We ran r²SCAN on triclinic YBr2Cl [P1] (remark: doubtful) and found that its electron effective mass m* is 1.82 m0.
We ran DFT-LDA on rhombohedral Fe2Mn2Al [R-3m] and found that its theoretical Eg is 0.0 eV.
We ran DFT-LDA on tetragonal CoAlGe [P4/nmm] (+2% biaxial strain in the (110) plane) and found that its total magnetic moment per atom is 0.1 μ_B/atom.
When rhombohedral Li2NbSbO6 [R-3] is calculated with GGA-PBEsol, the formation enthalpy is -2.2 eV per atom.
When orthorhombic Cs2InAs [Amm2] is calculated with HSE, the formation enthalpy is -0.4 eV per atom.
When monoclinic Ga4Al2N4SbP [Cm] (+1.5% biaxial strain in the (100) plane) is calculated with DFT-LDA, the N(E) within ~0.4 eV of EF is 0.112 states/eV per atom.
When monoclinic SnWMoS6 [Cm] (+2% uniaxial strain along [010], other dimensions held) is calculated with r2SCAN+D3(BJ) (remark: without LO-TO splitting), the maximum zone-center phonon frequency (no LO-TO splitting) is 425 cm⁻¹.
When tetragonal Fe3GeAl2 [P4/mmm] is calculated with GGA-PBEsol, the theoretical Eg is 0.0 eV.
We ran WC on diamond-cubic Ge [Fd-3m] and found that its N(E) within ~0.2 eV of EF is 0.019 states/eV per atom.
When HfIr2In [I4/mmm] is calculated with HSE, the N(E) within ~0.2 eV of EF is 0.181 states/eV per atom and the average electron speed at the Fermi level is 10.68 10⁵ m/s.
We ran HISS on InGa2AlAs4 [Amm2] and found that its volume per atom is 24 Å³ per atom.
We ran PET-OMat-S (machine-learned potential) on tetragonal Y3Ru2Cu [P4/mmm] (remark: without LO-TO splitting) and found that its maximum zone-center phonon frequency (no LO-TO splitting) is 200 cm⁻¹.
We ran PET-OMat-S (machine-learned potential) on VRuPt2 [P4/mmm] (remark: without LO-TO splitting) and found that its maximum zone-center phonon frequency (no LO-TO splitting) is 215 cm⁻¹.
When trigonal RbCdAlBr6 [P312] is calculated with r²SCAN (remark: doubtful), the hole conductivity effective mass (directional harmonic mean) is 2.135 m0.
When tetragonal Ga4PAs2Sb [I-42m] is calculated with GGA-PBEsol, the theoretical minimum direct energy gap is 0.457 eV.
We ran DFT-LDA on tetragonal AgBiF4 [P4/mmm] and found that its bulk elastic modulus is 96 GPa.